With PBE+D3(BJ), we obtain for CuAlBr4 (C2/m) a mean distance from the Al site to its 6 nearest neighbours of 2.531 Å.
Calculations on Al₂GeSiO₇ (Cm, No. 8) with r²SCAN yield a mean distance from the Al site to its 6 nearest neighbours of 2.048 Å.
Calculations on AlBi₂FeO₆ (C2/m, No. 12) with GGA-PBEsol yield a mean distance from the Al site to its 6 nearest neighbours of 1.896 Å.
Calculations on Ta₂AlCN₂ (Pm, No. 6) with r²SCAN yield a mean distance from the Al site to its 6 nearest neighbours of 2.151 Å.